r²SCAN run on TeO2 (tellurium dioxide) [Ima2] finished: shear modulus G = 24.0 GPa, Young's modulus E = 58.2 GPa, Poisson's ratio = 0.21, mass density = 5.22 g/cm^3, modulus of hydrostatic compression = 28.9 GPa, universal anisotropy index A^U = 3.3 [measured: TeO2 (P41212): Young's modulus 45 GPa, Poisson's ratio 0.33; TeO2 (paratellurite, P41212): bulk modulus 43.7 GPa (298 K, adiabatic); TeO2 (tetragonal, P41212): shear modulus 20.42 GPa (293 K, Hill average from single-crystal constants, ultrasonic pulse), density 5.99 g/cm³ (298 K, X-ray density)]
r²SCAN run on AgAu2O4 [I4_1/a] finished: shear modulus G = 43.7 GPa, Young's modulus E = 116 GPa, Poisson's ratio = 0.32, mass density = 10.3 g/cm^3, modulus of hydrostatic compression = 109 GPa, universal anisotropy index A^U = 0.36
r²SCAN run on TiVMo4 [C2/m] finished: shear modulus G = 93.4 GPa, Young's modulus E = 246 GPa, Poisson's ratio = 0.32, mass density = 8.79 g/cm^3, modulus of hydrostatic compression = 224 GPa, universal anisotropy index A^U = 0.42
r2SCAN+rVV10 run on CuIn4AlSe8 [P-42m] finished: shear modulus G = 19.2 GPa, Young's modulus E = 49.4 GPa, Poisson's ratio = 0.28, mass density = 5.22 g/cm^3, modulus of hydrostatic compression = 38.0 GPa, universal anisotropy index A^U = 1.0
r²SCAN run on HfZr2Rh2PdAl3 [Amm2] finished: shear modulus G = 57.3 GPa, Young's modulus E = 153 GPa, Poisson's ratio = 0.34, mass density = 8.09 g/cm^3, modulus of hydrostatic compression = 157 GPa, universal anisotropy index A^U = 1.8
r²SCAN run on Sr2Pt4Si3 [I-4m2] finished: shear modulus G = 39.0 GPa, Young's modulus E = 105 GPa, Poisson's ratio = 0.35, mass density = 9.85 g/cm^3, modulus of hydrostatic compression = 117 GPa, universal anisotropy index A^U = 0.44
r2SCAN+rVV10 run on C10H7Br3N2O [P-1] finished: shear modulus G = 6.0 GPa, Young's modulus E = 15.6 GPa, Poisson's ratio = 0.30, mass density = 2.40 g/cm^3, modulus of hydrostatic compression = 12.9 GPa, universal anisotropy index A^U = 2.0
r2SCAN+U run on MnFe(PO4)2 [P2_1/m] finished: shear modulus G = 45.8 GPa, Young's modulus E = 110 GPa, Poisson's ratio = 0.20, mass density = 3.65 g/cm^3, modulus of hydrostatic compression = 60.7 GPa, universal anisotropy index A^U = 1.3
r²SCAN run on Ti2FeCoIr2Al2 [P-4m2] finished: shear modulus G = 127 GPa, Young's modulus E = 320 GPa, Poisson's ratio = 0.26, mass density = 10.1 g/cm^3, modulus of hydrostatic compression = 220 GPa, universal anisotropy index A^U = 0.12
r²SCAN run on Na3TaF8 (sodium octafluorotantalate) [C2/c] finished: shear modulus G = 24.3 GPa, Young's modulus E = 62.8 GPa, Poisson's ratio = 0.29, mass density = 4.57 g/cm^3, modulus of hydrostatic compression = 48.5 GPa, universal anisotropy index A^U = 0.38
r²SCAN run on SrCu(OH)4·H2O [P2/c] finished: shear modulus G = 18.9 GPa, Young's modulus E = 49.3 GPa, Poisson's ratio = 0.31, mass density = 3.13 g/cm^3, modulus of hydrostatic compression = 40.9 GPa, universal anisotropy index A^U = 0.78
r²SCAN run on WCoPt6 [C2/m] finished: shear modulus G = 101 GPa, Young's modulus E = 269 GPa, Poisson's ratio = 0.33, mass density = 19.7 g/cm^3, modulus of hydrostatic compression = 267 GPa, universal anisotropy index A^U = 0.81